Calculated properties

[MS1] CaNi2Ga (R-3m): theoretical band-gap energy = 0.00 eV
[HSE06] IrPtCuGa (F-43m): softest optical mode frequency at q = 0 (negative if unstable) = 136.7 cm^-1
[PET-MAD-S 1.6 (machine-learned potential)] tetragonal Ca1 Co2 Si2 (I4/mmm, No. 139), -1.2% isotropic strain within the (001) plane: atomic volume = 14.5 Å³ per atom
[r2SCAN+SOC] orthorhombic In1 Y2 Zn1 (Amm2, No. 38): heat of formation = -0.49 eV per atom
[r2SCAN+SOC] hexagonal Al1 Hf1 Ti6 (P-6m2, No. 187), +0.5% isotropic strain within the (0001) plane: theoretical band-gap energy = 0.00 eV
[vdW-DF-cx] C4Nb7Mo (P3m1) (remark: doubtful: it includes the strain energy of another functional's geometry): heat of formation = -0.52 eV per atom
[r2SCAN0] rhombohedral As2 Na4 Zn1 (R-3m, No. 166), -1.6% isotropic strain within the (0001) plane: theoretical band-gap energy = 2.11 eV
[AM05] orthorhombic Ba1 S2 Se2 Y2 (Cccm, No. 66): theoretical direct band gap = 2.360 eV
[LDA] rhombohedral Cr1 Rb1 S2 (R3m, No. 160), +2% isotropic strain within the (10-10) plane: maximum site-projected spin moment = 2.857 μ_B, strain energy = 6.500 meV/atom, mean biaxial stress (tension positive) = 2.553 GPa
[MACE-MPA-0 (machine-learned potential)] Mg4GeSe5 (I4/m), +1% biaxial strain in the (001) plane: atomic volume = 21.7 Å³ per atom
[PBEsol] Cd5ZnS4Se2 (P3m1) (remark: doubtful): mean electronic dielectric constant ε∞ = 6.842, directionally averaged lattice thermal conductivity κL at 300 K = 4.356 W/m·K, κL (⊥ c, 300 K) = 4.746 W/m·K, κph ∥ c at 300 K = 3.576 W/m·K, lattice thermal conductivity (κxx + κyy + κzz)/3 at 300 K with one isotope per element = 4.459 W/m·K, static refractive index n(0) averaged over directions = 2.616
[PBEsol] CuAuSn (I4/mmm): electronic density of states near the Fermi level (within about 0.2 eV) = 0.295 states/eV per atom
[PBEsol] tetragonal Pd4 Ru2 Sc3 Zr3 (I4/mmm, No. 139): heat of formation = -0.73 eV per atom
[AM05] trigonal C3 Hf1 Nb2 Ta3 (P3m1, No. 156) (remark: doubtful): electronic density of states near the Fermi level (within about 0.2 eV) = 0.503 states/eV per atom
[PET-OMAD-S (machine-learned potential)] ZrNb2N (P4/nmm): heat of formation = -0.94 eV per atom
[LDA] tetragonal Ag1 Mg6 Sn1 (P4/mmm, No. 123), in the Mg6InSn lattice: electronic density of states near the Fermi level (within about 0.2 eV) = 0.349 states/eV per atom